Computed values

Compound & Space group & System & Theory & Remark & Result \\
\hline
3-atom Ti cluster on bare TiN(111), ending in Ti & - & lowest-energy geometry found, no chemical reaction with the support & RPBE & the same calculation in r2SCAN+rVV10 missed its lab check; the program warned about an electronic state; the slab's magnetism may be an artefact & energy released per atom when isolated adatoms aggregate into the cluster (positive if exothermic) 0.26 eV; reaction energy for cluster(N) → cluster(N−1) + isolated adatom, all adsorbed 0.68 eV \\
NO on δ-Ni$_{2}$Si(100), Ni-terminated, in the b < a < c axis setting & - & - & detailed balance with unit sticking on r²SCAN+rVV10//rev-vdW-DF2 & the same calculation in rev-vdW-DF2 missed its lab check on binding energies & log10(k$_{des}$/s⁻¹) at 200 °C -6.8; log10(k$_{des}$/s⁻¹) at 300 °C -2.9; log10(k$_{des}$/s⁻¹) at 400 °C -0.2 \\
AlF_ads on tungsten (110) & - & - & RPBE//rev-vdW-DF2 & the same calculation in rev-vdW-DF2 missed its lab check & adsorption energy E$_{ads}$ (negative = bound) -2.41 eV; formation energy relative to Al(s), HF(g) and H$_{2}$(g) -2.36 eV \\
Si$_{4}$O$_{5}$N$_{2}$ in the amorphous state & - & one H2 molecule, at the migration bottleneck of one glass model, inside a ring with 7 Si, 3 N and 4 O members, centred 2.22 Å from the nearest atom before gas insertion, tightest contact 2.25 Å from guest H to host O & rev-vdW-DF2 on r²SCAN+rVV10 geometries & not checked against measurements; a learned potential made the glass & activation energy for permeation, from the gas phase to the top of the easiest path through the glass 0.30 eV; activation energy for diffusion, from the most stable site to the top of the easiest path through the glass 0.42 eV \\
gas-phase reaction Al(C2H5)2(EtCp) → Al(C2H5)2(CH3) + cyclo[C(CH2)CHCHCHCH] & - & - & rev-vdW-DF2//PBE0-D3(BJ) & not checked against measurements & molar enthalpy of reaction at 298 K 143.3 kJ/mol \\
B$_{3}$Re$_{7}$ & P6$_{3}$mc & at the r2SCAN equilibrium geometry & LAK + Boltzmann transport with a constant mean free path & the same calculation in r2SCAN missed its lab check & apparent charge-carrier density from the modulus of the mean Hall constant at 295 K 7.30 ×10²² cm⁻³; Hall mobility at 295 K normalized to a 1 nm mean free path 0.531 cm2/V·s \\
Gd-doped wurtzite GaN with Gd on 8.33% of cation sites & - & Ga$_{44}$Gd$_{4}$N$_{48}$ SQS (one configuration), (0001) film strained biaxially by 0%, homogeneous +P to -P or reverse switching through the layered hexagonal structure & r²SCAN+rVV10 & not checked against measurements & ferroelectric switching energy barrier 513.4 meV per formula unit; energy difference between the reversed and initial states at fixed dopant positions 0.5 meV per formula unit \\
3C-silicon carbide & - & substitutional Fe impurity at the C site (Fe$_\text{C}$), q = 0, Fe displaced into an interstitial–vacancy-like geometry, n$_{def}$ = 1 × 10²⁰ cm⁻³ & PBEsol (partly with r²SCAN force constants) + T-matrix and Boltzmann transport & the same calculation in r2SCAN missed its lab check; may not be converged in the phonon mesh; from a small supercell, whose images affect the defect strongly; rough, as a distortion around the defect is nearly unstable & phonon thermal conductivity k$_{ph}$ at 300 K for a Casimir length of 20 nm 26.3 W/m-K; phonon thermal conductivity k$_{ph}$ at 300 K for a Casimir length of 100 nm 52.2 W/m-K; phonon thermal conductivity k$_{ph}$ at 300 K for a Casimir length of 1000 nm 82.6 W/m-K \\
Si3N4 on the polar faces of Al0.25Ga0.75N & - & Si atom (bonded to 4 N at 1.70 to 1.80 Å; 1.8 Å from the defect's centre; 2.6 Å into the amorphous Si3N4 from the interface at the metal face (0001) of Al0.25Ga0.75N) at an N dangling bond (backed by two Si) (charge -1; 3.2 Å into the amorphous Si3N4 from the interface at the metal face (0001) of Al0.25Ga0.75N) in a stack & HSE06 ΔSCF & atoms' shifts narrowly missed their lab check; one small model of the interface; the defect has rebonded away from its first site; the frozen core made Si's shifts 12% too large in test molecules & defect-induced shift in the Si 2p binding energy of the same atom -0.86 eV \\
SiO$_{2}$ on (001) silicon (model 2) & - & O atom (bonded to 2 Si at 1.63 to 1.66 Å with an angle of 141°; 2.9 Å from the defect's centre; 0.7 Å into the Si from the interface) at interstitial H (charge 0; spin moment 1 μB; 0.1 Å into the Si from the interface) in a stack & PBEsol ΔSCF on HSE06 geometries & atoms' shifts narrowly missed their lab check; one small model of the interface; the mean of any spin-split line & defect-induced shift in the O 1s binding energy of the same atom 0.02 eV \\
β-ZrF$_{4}$(100) slab & - & ligand transfer F* + SiCl2(CH3)2 → Cl* + SiFCl(CH3)2, which hands Cl to a top Zr atom (originally bonded to 6 F), 1.54 nm² surface cell & r²SCAN+rVV10 & this method missed its lab check on barriers & intrinsic barrier from the adsorbed state 1.05 eV; energy of the transition state relative to the isolated reactants 0.16 eV; reverse barrier from the adsorbed products 1.06 eV; maximum energy climb along the path through desorption, from any state to a later one 1.05 eV \\
the gas-phase ion-pair formation e⁻ + Al(SiCl3)Cl2 → AlCl2⁺ + SiCl3⁻ + e⁻ & - & - & B2GP-PLYP-D3(BJ)//ωB97X-D3(BJ) & not checked against measurements & thermodynamic energy threshold E$_{thr}$ at 0 K 7.95 eV \\
180° wall with an (010) wall plane in the polar o-phase (Pca2_1) of Hf$_{0.5}$Zr$_{0.5}$O$_{2}$ & - & with the tetragonal pattern kept and the polar layers in register, cations ordered in planes that alternate along c, at -3% biaxial strain across the polar axis & r²SCAN+rVV10 & - & mean Hf bond length in the bulk-like region of a domain 2.118 angstrom; mean Zr bond length in the bulk-like region of a domain 2.134 angstrom; average bond length of Hf at the domain wall 2.195 angstrom; average bond length of Zr at the domain wall 2.206 angstrom; avg. Hf bond length, DW migration TS 2.153 angstrom; avg. Zr bond length, DW migration TS 2.168 angstrom \\
one Cr atom on a free-standing trigonal-prismatic (1H) WS$_{2}$ monolayer lacking one S atom in the upper face and the S atom directly beneath it & - & at its landing site & r²SCAN+rVV10 & - & QTAIM charge of Cr 0.75 e; Hirshfeld spin moment of Cr 4.14 μ_B; spin moment of the whole cell (N↑ − N↓) 4 μ_B; nearest-neighbor Cr–W distance 2.73 angstrom \\
polar orthorhombic hafnium oxide & Pca2$_{1}$ & N-vacancy pair (N$_\text{O}$–V$_\text{O}$), lowest-energy structure taken separately for each charge & HSE & not checked against measurements & relaxation volume (charge state +1, electron reservoir at the VBM) 1.3 Å³; Ω$_{rel}$ for q = +1 with E$_{F}$ at the conduction-band minimum 2.7 Å³; strain derivative of the defect formation energy, dE_f/dε, for biaxial tension in the (001) plane, q = +1, E$_{F}$ at the VBM 38 meV/%; linear coefficient of E$_{f}$(ε) for uniaxial stress in the [100] direction, ε > 0 in tension, charge state +1, ε$_{F}$ at the VBM 9 meV/% \\
borophosphosilicate glass with three B and two P to 14 Si (modelled as Si28B6P4O75) & - & one triplet O2 molecule, at one cell's bottleneck, in a ring of 5 Si, 1 B, 1 P and 7 O atoms, centred 1.99 Å from the nearest atom of the undisturbed glass, closest contact O to O 2.50 Å & rev-vdW-DF2 on r²SCAN+rVV10 geometries & not checked against measurements; the glass is a bond-switching model; the search can miss sites where the gas takes an electron or reacts & activation energy for permeation, from the gas phase to the top of the easiest path through the glass 0.61 eV; activation energy for diffusion, from the most stable site to the top of the easiest path through the glass 0.81 eV \\